{"formula": "tetragonal KMn₂PSe", "sg": "I4mm, No. 107", "xc": "r²SCAN+rVV10", "holes' distance to the next band at their edge [eV]": 0.79, "electrons' least distance to the next band, among the states near their edge [eV]": 0.11, "holes' least distance to the next band, among the states near their edge [eV]": 0.35}
{"formula": "tetragonal LiBiOI₂", "sg": "P4/nmm, No. 129", "xc": "DFT-r2SCAN", "holes' distance to the next band at their edge [eV]": 0.22, "electrons' least distance to the next band, among the states near their edge [eV]": 0.83, "holes' least distance to the next band, among the states near their edge [eV]": 0.00}
{"formula": "orthorhombic Li₄Bi₂O₅", "sg": "Cmcm, No. 63", "xc": "DFT-r2SCAN", "holes' distance to the next band at their edge [eV]": 0.15, "electrons' least distance to the next band, among the states near their edge [eV]": 0.00, "holes' least distance to the next band, among the states near their edge [eV]": 0.06, "distance from the electrons' edge to the other spin's [eV]": 0.00, "distance from the holes' edge to the other spin's [eV]": 0.00}
{"formula": "rhombohedral thallium pyrovanadate (Tl₄V₂O₇)", "sg": "R3̄m, No. 166", "xc": "r²SCAN+rVV10", "holes' distance to the next band at their edge [eV]": 0.18, "electrons' least distance to the next band, among the states near their edge [eV]": 0.00, "holes' least distance to the next band, among the states near their edge [eV]": 0.08, "distance from the electrons' edge to the other spin's [eV]": 0.00, "distance from the holes' edge to the other spin's [eV]": 0.00, "mean hole mass within the layers [mₑ]": 0.57}